DFT results

Within r2SCAN+rVV10, Ba5Te4Se [Immm] is found to have a root-mean-square displacement of Ba along one axis at 0 K of 0.042 Å, a root-mean-square displacement of Te along one axis at 0 K of 0.042 Å and a root-mean-square displacement of Se along one axis at 0 K of 0.049 Å.